formula, symmetry, case, method, remark, result
tetragonal As4 La2 Mn1 Pt3, "P-4m2, #115", "neutral Pt antisite on the As site (site 3 of 3), 30-atom cell", r2SCAN+rVV10, not the ground state, density of electronic states g(E) within roughly 0.4 eV on either side of the Fermi level 0.376 states/eV per atom; degree of spin polarisation around EF -6.74 %; total magnetic moment per cell 12.51 Bohr magnetons; largest local spin magnetic moment μ_spin 4.055 Bohr magnetons
ZrPd5Ag2, I4/mmm, "(100) surface, 10.1 Å film", HSE12, -, density of electronic states g(E) within roughly 0.2 eV on either side of the Fermi level 0.165 states/eV per atom
BaRhZn2, R3m, "(11-20) surface, 6.5 Å film", HSE, -, calculated band gap 0.00 eV
CuCNS, P63mc, "Pb substituting for Cu, 1 in 8", LDA, -, total magnetic moment per cell 1 Bohr magnetons; largest local spin magnetic moment μ_spin 0.203 Bohr magnetons
tetragonal Ag1 Rh5 Se8, "I-4m2, #119", "neutral vacancy on the Rh sublattice (6-fold site), 28-atom cell", HSE, -, density of electronic states g(E) within roughly 0.4 eV on either side of the Fermi level 0.368 states/eV per atom
orthorhombic Ca2 Ge1 S4, "Ama2, #40", -, TPSSh, -, calculated width of the largest electronic gap close to EF 3.399 eV; calculated energy separation between the highest filled and lowest empty states 3.399 eV
tetragonal Co2 Fe1 Ni2 Pt3, "P4mm, #99", -, GGA-PBEsol, -, formation energy from the elements -0.05 eV per atom
tetragonal B1 Co1 La1 N1, "P4/nmm, #129", "C atom occupying a B lattice site, 1 in 8", vdW-DF-C09, doubtful: it includes the strain energy of another functional's geometry, substitution energy E_sub 0.97 eV
BiSbSe3, Cm, -, rev-vdW-DF2, -, formation energy referenced to the P-3m1 phases of Bi2Se3 and Sb2Se3 -0.748 meV/atom
cubic Cs2 F6 K1 Ti1, "Fm-3m, #225", "neutral Cu interstitial, 30-atom cell", HISS, -, total magnetic moment per cell 2 Bohr magnetons; largest local spin magnetic moment μ_spin 0.771 Bohr magnetons
tetragonal Au1 Br7 Cs2, "I4/mmm, #139", -, GGA-PBEsol, -, frequency of the lowest Γ-point optical mode (negative values denote imaginary frequencies) 22.24 cm-1
NbVP, P31m, "Mo substituting for V, 1 in 9", GGA-PBEsol, -, substitution energy E_sub 0.54 eV